Formula & Space group & Case & Theory & Remark & Result \\
\hline
Ba$_{2}$CaF$_{6}$ & Immm & native barium interstitial ($\mathrm{Ba_{i}}$) & r²SCAN with HSE06 band edges & further charges may be stable & unpaired electrons (charge +2) 0.00; unpaired electrons (charge +1) 1; unpaired electrons (charge 0) 2 \\
ordered Ba$_{0.5}$Sr$_{0.5}$As & P$\bar{6}$2m & (11$\bar{2}$0) surface, half a plane of Sr termination above 2 Sr & r²SCAN+rVV10 & - & work function 2.32 eV \\
GeSb$_{6}$Te$_{10}$ & R$\bar{3}$m & - & r²SCAN+rVV10 & - & nearest neighbours (Ge–Te) 2.98 Å; nearest neighbours (Sb–Te) 2.99 Å \\
Bi$_{2}$Si$_{3}$O$_{9}$ & P6$_{3}$/m & bismuth vacancy (VBi) & r²SCAN with HSE06 band edges & further charges may be stable & transition level above valence band (+1/-1) 0.60 eV; transition level below conduction band (+1/-1) 4.49 eV; transition level above valence band (-2/-3) 2.24 eV; transition level below conduction band (-2/-3) 2.85 eV \\
BiMg2VO6 & Cmcm & (110) surface, ending in MgO over 2 O, from the bulk band edges & HSE & - & ionization potential 7.21 eV \\
Ba$_{2}$MgB$_{6}$O$_{12}$ & R$\bar{3}$ & (0001) surface, Ba termination above B$_{3}$O$_{6}$ & r²SCAN & - & filled surface states above valence top 0.18 eV; tensile surface stress averaged over directions 0.3 N/m \\
Y$_{3}$AlO$_{6}$ & Cmc2$_{1}$ & magnesium replacing aluminum (MgAl) & r²SCAN with HSE06 band edges & further charges may be stable & zero phonon line (electron capture at charge 0) 4.98 eV; relaxation energy (electron capture at charge 0) 1.59 eV; mean phonon energy (electron capture at charge 0) 54 meV; lower bound on the Huang Rhys factor (electron capture at charge 0) 29.3; classical barrier to nonradiative capture (electron capture at charge 0) 1.81 eV; emission peak if radiative (electron capture at charge 0) 3.39 eV \\
double perovskite Ba$_{2}$MgWO$_{6}$ & - & nitrogen replacing oxygen (NO), defect formation energy minimized over growth conditions & r²SCAN with HSE06 band edges & - & formation energy with Fermi level in mid gap 1.66 eV \\
VFe4AlSi2 & R-3m & (0001) surface, ending in half a plane of Fe over Si, from the bulk band edges & HSE & - & electron affinity 2.97 eV \\
CuMgInTe3 & Cm & Te vacancy, site 2a at 0.5 0 0.2 & DD-RSH-CAM & further charges may be stable & transition level above valence band (+2/0) 0.42 eV; transition level below conduction band (+2/0) 1.43 eV; transition level above valence band (0/-1) 1.82 eV; transition level below conduction band (0/-1) 0.03 eV \\
Ba$_{4}$Hf$_{3}$O$_{10}$ & I4/mmm & niobium replacing hafnium (NbHf), Wyckoff site 2a, x = 0, y = 0, z = 0 & r²SCAN with HSE06 band edges & - & emission width at 300 K (hole capture at charge 0) 0.67 eV \\
Nb$_{2}$O$_{2}$(SO$_{4}$)$_{3}$ & Pna2$_{1}$ & copper in an interstitial position ($\mathrm{Cu_{i}}$) & r²SCAN with HSE06 band edges & further charges may be stable & transition level above valence band (+3/+2) 0.30 eV; transition level below conduction band (+3/+2) 4.45 eV; transition level above valence band (+2/+1) 2.36 eV; transition level below conduction band (+2/+1) 2.39 eV \\
SiC & - & nitrogen hopping between interstitial positions, 4H, neutral, unpaired electrons: 1 & RPA+ on r²SCAN's orbitals & The program warned of lost_moment; this method missed its lab check & migration barrier (within the (0 0 1) plane) 2.42 eV \\
SrMg2As2 & P-3m1 & Mg on Sr's site, in the growth that favours it most & r²SCAN+rVV10 with HSE06 band edges & - & formation energy with Fermi level in mid gap 0.58 eV \\
CuAu-I ordered In$_{0.5}$Ga$_{0.5}$As & - & silicon-silicon pair (SiGa–SiGa), compositionally ordered alloy & r²SCAN & Si_Ga–Si_Ga(+2) can rearrange into a lower defect & binding energy (positive if they attract) (Si_Ga(+1) + Si_Ga(+1) → Si_Ga–Si_Ga(+2)) -0.29 eV \\
Ba$_{2}$SrIrO$_{6}$ & C2/m & (001) surface, half a plane of Sr termination above O & r²SCAN & - & empty surface states below conduction bottom 0.15 eV; tensile surface stress averaged over directions 1.3 N/m \\
CaAu$_{3}$Al$_{7}$ & R$\bar{3}$c & (10$\bar{1}$1) surface, half a plane of AuAl termination above Al & r²SCAN & - & tensile surface stress averaged over directions -0.2 N/m \\
MgO & - & aluminum-boron pair (AlMg–BMg) & r²SCAN & Al_Mg–B_Mg(-1) has rearranged away from the named sites; Al_Mg–B_Mg can rearrange into a lower defect & metastable transition level above valence band (0/-1) 4.82 eV; metastable transition level above valence band (-1/-2) 5.57 eV \\
AgPtF$_{5}$ & C2/c & (11$\bar{1}$) surface, Ag termination above F, from the bulk band edges & r²SCAN & - & ionization potential 6.67 eV \\
SrCa2Te3 & Immm & F on Te's site, site 4j at 0.5 0 0.17 & r²SCAN+rVV10 with HSE06 band edges & further charges may be stable & transition level above valence band (+1/0) 2.29 eV; transition level below conduction band (+1/0) 0.04 eV \\
RhTe$_{6}$I$_{3}$ & R$\bar{3}$c & tellurium vacancy (VTe), μ$_{i}$ fixed by the host's decomposition phases & r²SCAN+rVV10 with HSE06 band edges & further charges may be stable & formation energy with Fermi level at valence band top (charge +2) 0.22 eV; formation energy with Fermi level at valence band top (charge +1) 0.51 eV; formation energy with Fermi level at valence band top (charge 0) 1.16 eV; formation energy with Fermi level at valence band top (charge -1) 2.51 eV; formation energy with Fermi level at valence band top (charge -2) 3.67 eV \\
ZrW$_{4}$O$_{12}$ & I4/mmm & (100) surface, ZrO$_{4}$ termination above 2 O & r²SCAN & - & work function 4.89 eV \\
ScCrN2 & R-3m & (10-11) surface, ending in half a plane of Sc over N & r²SCAN & - & outer atoms move out from slab middle (Sc) -0.07 Å \\
SrMg$_{3}$TiN$_{4}$ & I4$_{1}$/a & holmium replacing strontium (HoSr) & r²SCAN with HSE06 band edges & further charges may be stable & unpaired electrons outside 4f shells (charge +1) 0.00; unpaired electrons outside 4f shells (charge 0) 1 \\
CuAu-I Ga$_{0.5}$Al$_{0.5}$As & - & (100) surface, GaAs termination above AlAs, from the bulk band edges & r²SCAN & - & ionization potential 5.41 eV \\
ordered NiGe$_{0.25}$Si$_{0.75}$ & P2$_{1}$/m & arsenic dissolved at low concentration & r²SCAN & it replaces Ge; with a chemical potential of 0.0 eV for the replaced atom & heat of solution from its element 0.19 eV \\
SrNiGe3 & I4mm & (001) surface, ending in Ni over 2 Ge & r²SCAN & - & work function 4.63 eV \\
Cu$_{2}$C$_{3}$N$_{3}$H$_{5}$I$_{2}$ & P$\bar{1}$ & ($\bar{1}$11) surface, H termination above N, from the bulk band edges & r²SCAN+rVV10 & - & electron affinity 3.12 eV \\
Ti$_{11}$Se$_{4}$ & C2/m & (001) surface, 2 Ti termination above Se & r²SCAN & - & work function 3.83 eV \\
Hf$_{2}$ON$_{2}$ & P1 & carbon replacing nitrogen (CN), Wyckoff site 1a, x = 0.98, y = 0.2, z = 0.92 & r²SCAN with HSE06 band edges & - & zero phonon line (electron capture at charge 0) 1.91 eV; relaxation energy (electron capture at charge 0) 0.70 eV; mean phonon energy (electron capture at charge 0) 54 meV; lower bound on the Huang Rhys factor (electron capture at charge 0) 13.1; classical barrier to nonradiative capture (electron capture at charge 0) 0.52 eV; emission peak if radiative (electron capture at charge 0) 1.21 eV \\
Si3N4 & - & Ta migration by the interstitial mechanism, β-phase, charge +2, unpaired electrons: 3 & r²SCAN & this method missed its lab check & migration barrier (along [0 0 1]) 1.79 eV \\
α-Al2O3 & R-3c & C on Al's site next to Ti on Al's site & HSE & C_Al–Ti_Al(0) has rearranged away from the named sites & net spin moment (charge 0) 0 μB \\